ZrPtGe (space group Pnma), (010) surface, 4.0 Å film | r2SCAN | ⟨d_NN⟩ 2.603 angstrom | vertical distance between the film's topmost and bottommost nuclei 2.745 angstrom | minimum nearest-neighbour distance 2.559 angstrom
Pb₄Se₄SnTe(11-20) (space group R-3m, #166), 8.7 Å thin film | r2SCAN | ⟨d_NN⟩ 2.852 angstrom | vertical distance between the film's topmost and bottommost nuclei 7.053 angstrom | minimum nearest-neighbour distance 2.746 angstrom
MoPt₅(10-10) (space group P-62m, #189), 16.6 Å thin film | r2SCAN | ⟨d_NN⟩ 2.712 angstrom | vertical distance between the film's topmost and bottommost nuclei 15.12 angstrom | minimum nearest-neighbour distance 2.635 angstrom
C₄SiTaTi₂(11-20) (space group P3m1, #156), 8.2 Å thin film | r2SCAN | ⟨d_NN⟩ 1.934 angstrom | vertical distance between the film's topmost and bottommost nuclei 6.826 angstrom | minimum nearest-neighbour distance 1.781 angstrom
B₂FeMn(010) (space group Amm2, #38), 4.3 Å thin film | r2SCAN | ⟨d_NN⟩ 1.941 angstrom | vertical distance between the film's topmost and bottommost nuclei 2.950 angstrom | minimum nearest-neighbour distance 1.719 angstrom
MoNi2, (001) film, about 11 Å thick, with Pt for the outermost Ni | PBEsol | ⟨d_NN⟩ 2.548 angstrom | thickness between the outermost atoms 9.335 angstrom | distance from a substituted site to the nearest host atom in the film 2.724 angstrom
AsSr(100) (space group Immm, #71), 9.1 Å thin film | r2SCAN | ⟨d_NN⟩ 2.767 angstrom | vertical distance between the film's topmost and bottommost nuclei 6.649 angstrom | minimum nearest-neighbour distance 2.455 angstrom
Pt2Au, (0001) film, about 14 Å thick ({111} on the underlying cubic axes), with Ir for the outermost Pt | PBEsol | ⟨d_NN⟩ 2.784 angstrom | thickness between the outermost atoms 11.56 angstrom | distance from a substituted site to the nearest host atom in the film 2.809 angstrom
Ir₂Ta, thin film exposing the (010) face, t ≈ 12 Å, outermost Ir atoms replaced with Au | PBEsol | ⟨d_NN⟩ 2.708 angstrom | thickness between the outermost atoms 9.997 angstrom | distance from a substituted site to the nearest host atom in the film 2.749 angstrom
MgNSc₂(10-10) (space group P6₃/mmc, #194), 8.3 Å thin film | r2SCAN | ⟨d_NN⟩ 2.383 angstrom | vertical distance between the film's topmost and bottommost nuclei 7.508 angstrom | minimum nearest-neighbour distance 2.111 angstrom
Ir₈Rh, thin film exposing the (100) face, approximately 8 Å thick, {110} in cubic notation, with nickel replacing the outermost iridium | PBEsol | ⟨d_NN⟩ 2.479 angstrom | thickness between the outermost atoms 6.199 angstrom | distance from a substituted site to the nearest host atom in the film 2.434 angstrom
Hf2CoGe2 (space group P4/mbm), (100) surface, 6.2 Å film | r2SCAN | ⟨d_NN⟩ 2.490 angstrom | vertical distance between the film's topmost and bottommost nuclei 5.515 angstrom | minimum nearest-neighbour distance 2.337 angstrom
AgAl₄(101) (space group I4/mmm, #139), 5.7 Å thin film | r2SCAN | ⟨d_NN⟩ 2.685 angstrom | vertical distance between the film's topmost and bottommost nuclei 4.322 angstrom | minimum nearest-neighbour distance 2.656 angstrom
Pb₆Se₅Te(010) (space group C2/m, #12), 6.5 Å thin film | r2SCAN | ⟨d_NN⟩ 3.024 angstrom | vertical distance between the film's topmost and bottommost nuclei 4.269 angstrom | minimum nearest-neighbour distance 2.992 angstrom
TaAl6 (space group I4/mmm), (101) surface, 8.4 Å film | r2SCAN | ⟨d_NN⟩ 2.735 angstrom | vertical distance between the film's topmost and bottommost nuclei 7.807 angstrom | minimum nearest-neighbour distance 2.696 angstrom
MgPtSn(10-10) (space group P-62m, #189), 4.3 Å thin film | r2SCAN | ⟨d_NN⟩ 2.668 angstrom | vertical distance between the film's topmost and bottommost nuclei 3.657 angstrom | minimum nearest-neighbour distance 2.659 angstrom